{"compound": "cubic TiMg6Se8", "space_group": "Fm-3m, cubic", "method": "DFT-PBEsol", "wavenumber of the lowest-lying optical phonon at the Brillouin zone centre (negative if imaginary) [cm-1]": 29.44}
{"compound": "orthorhombic AlMnLa", "space_group": "Imma, orthorhombic", "method": "MACE-MPA-0 (machine-learned potential)", "wavenumber of the lowest-lying optical phonon at the Brillouin zone centre (negative if imaginary) [cm-1]": 69.47}
{"compound": "tetragonal Fe4MnV5", "space_group": "P4/mmm, tetragonal", "method": "PET-OMat-S (machine-learned potential)", "wavenumber of the lowest-lying optical phonon at the Brillouin zone centre (negative if imaginary) [cm-1]": 74.55}
{"compound": "cubic SnV6Sb", "space_group": "Pm-3, cubic", "method": "DFT-HSE06", "wavenumber of the lowest-lying optical phonon at the Brillouin zone centre (negative if imaginary) [cm-1]": 99.27}